Computed values

Calculations on TiInPbI₆ (P1, #1) with DFT-HSE06 yield a theoretical min. direct gap of 1.96 eV and a theoretical band-gap energy (incl. SOC) of 1.89 eV.
With r²SCAN + spin-orbit coupling, we obtain for Cr₂AlYSr₂O₇ (Ima2, #46) a magnetocrystalline anisotropy constant of 0.39 MJ/m³ and an E_MCA of 0.21 meV per magnetic atom.
Calculations on NpCeLi₂F₈ (I4̄, #82) with r²SCAN+U yield a magnetic moment of 0.00 μB per atom.
Calculations on Mg₃LaAs₃ (R3̄, #148) with r²SCAN+rVV10 yield a magnitude of the Mg quadrupole coupling constant of 2.83 MHz, a maximum magnesium nuclear quadrupole resonance (NQR) frequency of 0.804 MHz, a zz component of the As electric-field-gradient tensor in its principal axis system of -3.28 ×10²¹ V/m², a ηQ(As) of 0.78, a magnitude of the As quadrupole coupling constant of 24.6 MHz and a maximum arsenic nuclear quadrupole resonance (NQR) frequency of 13.5 MHz.
With DFT-r2SCAN, we obtain for Au₂HfCa (P4/mmm, #123) a NN Hf–Au separation of 2.87 Å and a NN Ca–Au separation of 3.23 Å.
With DFT-r2SCAN, we obtain for Sc5AuIn4 (P4/mmm) a largest sphere-integrated spin magnetisation of 0.38 μ_B.
Calculations on Np₃MnNa₄Se₈ (R3̄m, #166) with r²SCAN+rVV10 yield a D(EF) with spin-orbit interaction of 0.17 per eV per atom.
Calculations on TaHTe₂ (R3m, #160) with r²SCAN shifted to the HSE06 gap + spin-orbit coupling yield a theoretical absorption threshold measured from the band-gap energy of 0.53 eV, a direct-transition absorption onset at α = 10 × 10⁴ cm⁻¹ of 2.35 eV, an α_dir(589 nm) of 1.7 per μm and a theoretical maximum power conversion efficiency of a 0.5 μm thick solar cell from direct absorption of 14.2 %.